Computed values

r²SCAN with independent particles and G0W0's gap, where absorption reaches 1 per μm gives chalcopyrite LISe (space group I-42d) (gap: G0W0, wavelength: 589, thickness: 500) an E(α = 1 μm⁻¹) of 3.17 eV.
r²SCAN+rVV10 gives B5AsN4 (space group P1) a mean atomic volume of 9.9 Å³/atom.
r²SCANh gives alpha-MgH2 (space group P42/mnm) an average H2 desorption energy for complete release of 0.82 eV per molecule and a total releasable H2 content by weight of 7.66 %.
r2SCAN gives the (20-1) surface of CoFeTe2 (space group Pc) (remark: may be polar) a surface formation energy of 0.19 J/m^2.
r²SCAN+rVV10 gives BiAl3Te6 (space group P-31m) a computed electronic band gap of 1.11 eV.
r²SCAN+rVV10 gives NiSO3·5H2O (space group P1) an enthalpy of formation of -1.12 eV/atom.
r2SCAN gives BaNiAlSi2 (space group P3m1) a calculated density of 4.42 g/cc, a ΔE vs. competing phases of 182 meV per atom, an atomisation energy per atom of 4.29 eV/atom and an electronic density of states at the Fermi level N(EF) of 0.61 per eV per atom.
r2SCAN gives NiPdGe (space group Pnma) a mean atomic volume of 13.4 Å³/atom.